Simulation summary

## IrSiV in Pnma, orthorhombic
r²SCAN+rVV10 results
V/N: 14 A^3/atom

## K8Ag2WS8 in C2
r²SCAN results
V/N: 32 A^3/atom